Simulation summary

formula, symmetry, method, nearest neighbours (As–As) [Å], nearest neighbours (Sn–As) [Å]
SnAs2, Pa-3, r2SCAN+rVV10, 2.39, 2.78